DFT results

amorphous (Al$_2$O$_3$)$_{0.549}$(Y$_2$O$_3$)$_{0.221}$(SrO)$_{0.23}$ by r²SCAN+rVV10 (remark: a learned potential made the glass; this method failed its lab check; its conductivities tend to be low) -> AF thermal conductivity at 100 K 0.444 W/mK, AF thermal conductivity at 150 K 0.634 W/mK, AF thermal conductivity at 200 K 0.770 W/mK, AF thermal conductivity at 250 K 0.868 W/mK, AF thermal conductivity at 400 K 1.03 W/mK, AF thermal conductivity at 500 K 1.08 W/mK
amorphous Si82P18 oxide by r²SCAN+rVV10 (remark: a learned potential made the glass; this method failed its lab check; its conductivities tend to be low) -> AF thermal conductivity at 600 K 1.07 W/mK
amorphous Zr73La21Ti6 oxide by r²SCAN+rVV10 (remark: a learned potential made the glass; this method failed its lab check; its conductivities tend to be low) -> AF thermal conductivity at 100 K 0.444 W/mK, AF thermal conductivity at 150 K 0.623 W/mK, AF thermal conductivity at 200 K 0.751 W/mK, AF thermal conductivity at 250 K 0.840 W/mK, AF thermal conductivity at 400 K 0.976 W/mK, AF thermal conductivity at 500 K 1.02 W/mK
amorphous Hf54Mg38Sr8 oxynitride with 6% N by r²SCAN+rVV10 (remark: a learned potential made the glass; this method failed its lab check; its conductivities tend to be low) -> AF thermal conductivity at 600 K 0.955 W/mK
amorphous Ge$_{10}$Sb$_{11}$Te$_{12}$Se$_{67}$ (at.%) by r²SCAN+rVV10 (remark: a learned potential made the glass; this method failed its lab check; its conductivities tend to be low) -> AF thermal conductivity at 600 K 0.140 W/mK
amorphous (Al$_2$O$_3$)$_{0.4}$(Ta$_2$O$_5$)$_{0.138}$(TiO$_2$)$_{0.262}$(SiO$_2$)$_{0.2}$ by r²SCAN+rVV10 (remark: a learned potential made the glass; this method failed its lab check; its conductivities tend to be low) -> AF thermal conductivity at 100 K 0.410 W/mK, AF thermal conductivity at 150 K 0.619 W/mK, AF thermal conductivity at 200 K 0.777 W/mK, AF thermal conductivity at 250 K 0.895 W/mK, AF thermal conductivity at 400 K 1.10 W/mK, AF thermal conductivity at 500 K 1.16 W/mK
amorphous C$_{63}$Si$_{16}$H$_{14}$N$_7$ (density 2.438 g/cm³) by r²SCAN+rVV10 (remark: a learned potential made the glass; this method failed its lab check; its conductivities tend to be low) -> AF thermal conductivity at 100 K 0.429 W/mK, AF thermal conductivity at 150 K 0.711 W/mK, AF thermal conductivity at 200 K 0.947 W/mK, AF thermal conductivity at 250 K 1.14 W/mK, AF thermal conductivity at 400 K 1.49 W/mK, AF thermal conductivity at 500 K 1.63 W/mK
amorphous Si$_{0.93}$Zr$_{0.07}$O$_{0.348}$N$_{1.101}$ by r²SCAN+rVV10 (remark: a learned potential made the glass; this method failed its lab check; its conductivities tend to be low) -> AF thermal conductivity at 600 K 1.51 W/mK
amorphous Si$_{0.93}$Al$_{0.07}$O$_{0.094}$N$_{1.247}$ by r²SCAN+rVV10 (remark: a learned potential made the glass; this method failed its lab check; its conductivities tend to be low) -> AF thermal conductivity at 600 K 1.85 W/mK
amorphous As26In17Se57 by r²SCAN+rVV10 (remark: a learned potential made the glass; this method failed its lab check; its conductivities tend to be low) -> AF thermal conductivity at 100 K 0.154 W/mK, AF thermal conductivity at 150 K 0.166 W/mK, AF thermal conductivity at 200 K 0.170 W/mK, AF thermal conductivity at 250 K 0.173 W/mK, AF thermal conductivity at 400 K 0.175 W/mK, AF thermal conductivity at 500 K 0.176 W/mK
amorphous Si$_{24}$C$_{52}$O$_5$H$_{19}$ (at.%, density 2.405 g/cm³) by r²SCAN+rVV10 (remark: a learned potential made the glass; this method failed its lab check; its conductivities tend to be low) -> AF thermal conductivity at 100 K 0.378 W/mK, AF thermal conductivity at 150 K 0.585 W/mK, AF thermal conductivity at 200 K 0.735 W/mK, AF thermal conductivity at 250 K 0.844 W/mK, AF thermal conductivity at 400 K 1.03 W/mK, AF thermal conductivity at 500 K 1.09 W/mK
amorphous Al$_{0.39}$Si$_{0.31}$Hf$_{0.21}$Zr$_{0.09}$O$_{0.722}$N$_{0.722}$ by r²SCAN+rVV10 (remark: a learned potential made the glass; this method failed its lab check; its conductivities tend to be low) -> AF thermal conductivity at 600 K 1.13 W/mK
amorphous Sb22Ge8S70 by r²SCAN+rVV10 (remark: a learned potential made the glass; this method failed its lab check; its conductivities tend to be low) -> AF thermal conductivity at 100 K 0.144 W/mK, AF thermal conductivity at 150 K 0.159 W/mK, AF thermal conductivity at 200 K 0.166 W/mK, AF thermal conductivity at 250 K 0.170 W/mK, AF thermal conductivity at 400 K 0.175 W/mK, AF thermal conductivity at 500 K 0.176 W/mK
amorphous (SiO$_2$)$_{0.866}$(K$_2$O)$_{0.07}$(TiO$_2$)$_{0.064}$ by r²SCAN+rVV10 (remark: a learned potential made the glass; the cells have voids; this method failed its lab check; its conductivities tend to be low) -> AF thermal conductivity at 600 K 0.988 W/mK
amorphous (Al$_2$O$_3$)$_{0.724}$(ZrO$_2$)$_{0.276}$ by r²SCAN+rVV10 (remark: a learned potential made the glass; this method failed its lab check; its conductivities tend to be low) -> AF thermal conductivity at 100 K 0.509 W/mK, AF thermal conductivity at 150 K 0.807 W/mK, AF thermal conductivity at 200 K 1.04 W/mK, AF thermal conductivity at 250 K 1.21 W/mK, AF thermal conductivity at 400 K 1.50 W/mK, AF thermal conductivity at 500 K 1.60 W/mK
amorphous Si$_{0.86}$Ca$_{0.14}$O$_{1.24}$N$_{0.413}$ by r²SCAN+rVV10 (remark: a learned potential made the glass; this method failed its lab check; its conductivities tend to be low) -> AF thermal conductivity at 600 K 1.12 W/mK
amorphous Ga27Ge5Te47Se21 by r²SCAN+rVV10 (remark: a learned potential made the glass; this method failed its lab check; its conductivities tend to be low) -> AF thermal conductivity at 100 K 0.129 W/mK, AF thermal conductivity at 150 K 0.135 W/mK, AF thermal conductivity at 200 K 0.138 W/mK, AF thermal conductivity at 250 K 0.139 W/mK, AF thermal conductivity at 400 K 0.140 W/mK, AF thermal conductivity at 500 K 0.141 W/mK
amorphous (SnO$_2$)$_{0.81}$(GeO$_2$)$_{0.164}$(Ga$_2$O$_3$)$_{0.026}$ by r²SCAN+rVV10 (remark: a learned potential made the glass; this method failed its lab check; its conductivities tend to be low) -> AF thermal conductivity at 100 K 0.417 W/mK, AF thermal conductivity at 150 K 0.557 W/mK, AF thermal conductivity at 200 K 0.654 W/mK, AF thermal conductivity at 250 K 0.723 W/mK, AF thermal conductivity at 400 K 0.832 W/mK, AF thermal conductivity at 500 K 0.866 W/mK
amorphous Zn60Sn40 oxide by r²SCAN+rVV10 (remark: a learned potential made the glass; this method failed its lab check; its conductivities tend to be low) -> AF thermal conductivity at 100 K 0.474 W/mK, AF thermal conductivity at 150 K 0.619 W/mK, AF thermal conductivity at 200 K 0.717 W/mK, AF thermal conductivity at 250 K 0.784 W/mK, AF thermal conductivity at 400 K 0.886 W/mK, AF thermal conductivity at 500 K 0.916 W/mK
amorphous Zn41In38Sn21 oxide by r²SCAN+rVV10 (remark: a learned potential made the glass; this method failed its lab check; its conductivities tend to be low) -> AF thermal conductivity at 600 K 0.904 W/mK
amorphous Ge$_{44}$As$_6$Sb$_{20}$Te$_{30}$ (at.%) by r²SCAN+rVV10 (remark: a learned potential made the glass; this method failed its lab check; its conductivities tend to be low) -> AF thermal conductivity at 600 K 0.174 W/mK
amorphous (Bi$_2$O$_3$)$_{0.299}$(WO$_3$)$_{0.519}$(TeO$_2$)$_{0.182}$ by r²SCAN+rVV10 (remark: a learned potential made the glass; this method failed its lab check; its conductivities tend to be low) -> AF thermal conductivity at 100 K 0.260 W/mK, AF thermal conductivity at 150 K 0.323 W/mK, AF thermal conductivity at 200 K 0.367 W/mK, AF thermal conductivity at 250 K 0.399 W/mK, AF thermal conductivity at 400 K 0.455 W/mK, AF thermal conductivity at 500 K 0.474 W/mK
amorphous Ag$_{15}$Ge$_9$Te$_{56}$S$_{20}$ (at.%) by r²SCAN+rVV10 (remark: a learned potential made the glass; this method failed its lab check; its conductivities tend to be low) -> AF thermal conductivity at 100 K 0.141 W/mK, AF thermal conductivity at 150 K 0.147 W/mK, AF thermal conductivity at 200 K 0.150 W/mK, AF thermal conductivity at 250 K 0.151 W/mK, AF thermal conductivity at 400 K 0.152 W/mK, AF thermal conductivity at 500 K 0.153 W/mK
amorphous Si$_{55}$H$_{37}$N$_8$ (density 2.264 g/cm³) by r²SCAN+rVV10 (remark: a learned potential made the glass; this method failed its lab check; its conductivities tend to be low) -> AF thermal conductivity at 100 K 0.349 W/mK, AF thermal conductivity at 150 K 0.454 W/mK, AF thermal conductivity at 200 K 0.522 W/mK, AF thermal conductivity at 250 K 0.567 W/mK, AF thermal conductivity at 400 K 0.638 W/mK, AF thermal conductivity at 500 K 0.659 W/mK
amorphous Si56N44 at 2.608 g/cm³ by r²SCAN+rVV10 (remark: a learned potential made the glass; this method failed its lab check; its conductivities tend to be low) -> AF thermal conductivity at 600 K 1.20 W/mK
amorphous Si28Sr26Al23Zr23 oxynitride with 44% N by r²SCAN+rVV10 (remark: a learned potential made the glass; this method failed its lab check; its conductivities tend to be low) -> AF thermal conductivity at 600 K 0.863 W/mK
amorphous Hf$_{0.5}$Lu$_{0.39}$Si$_{0.11}$O$_{0.775}$N$_{0.687}$ by r²SCAN+rVV10 (remark: a learned potential made the glass; this method failed its lab check; its conductivities tend to be low) -> AF thermal conductivity at 600 K 0.806 W/mK
amorphous Ge$_{50}$Te$_{30}$Sb$_{20}$ by r²SCAN+rVV10 (remark: a learned potential made the glass; this method failed its lab check; its conductivities tend to be low) -> AF thermal conductivity at 100 K 0.163 W/mK, AF thermal conductivity at 150 K 0.171 W/mK, AF thermal conductivity at 200 K 0.175 W/mK, AF thermal conductivity at 250 K 0.177 W/mK, AF thermal conductivity at 400 K 0.179 W/mK, AF thermal conductivity at 500 K 0.179 W/mK
amorphous Hf65Ba35 oxide by r²SCAN+rVV10 (remark: a learned potential made the glass; this method failed its lab check; its conductivities tend to be low) -> AF thermal conductivity at 600 K 0.688 W/mK
amorphous Ge$_{29}$Sb$_{19}$Te$_{23}$Se$_{29}$ (at.%) by r²SCAN+rVV10 (remark: a learned potential made the glass; this method failed its lab check; its conductivities tend to be low) -> AF thermal conductivity at 100 K 0.146 W/mK, AF thermal conductivity at 150 K 0.153 W/mK, AF thermal conductivity at 200 K 0.156 W/mK, AF thermal conductivity at 250 K 0.157 W/mK, AF thermal conductivity at 400 K 0.159 W/mK, AF thermal conductivity at 500 K 0.159 W/mK
amorphous As20Te60S13Se7 by r²SCAN+rVV10 (remark: a learned potential made the glass; this method failed its lab check; its conductivities tend to be low) -> AF thermal conductivity at 100 K 0.129 W/mK, AF thermal conductivity at 150 K 0.133 W/mK, AF thermal conductivity at 200 K 0.135 W/mK, AF thermal conductivity at 250 K 0.136 W/mK, AF thermal conductivity at 400 K 0.137 W/mK, AF thermal conductivity at 500 K 0.137 W/mK
amorphous Si61Al39 oxynitride with 17% N by r²SCAN+rVV10 (remark: a learned potential made the glass; this method failed its lab check; its conductivities tend to be low) -> AF thermal conductivity at 600 K 1.29 W/mK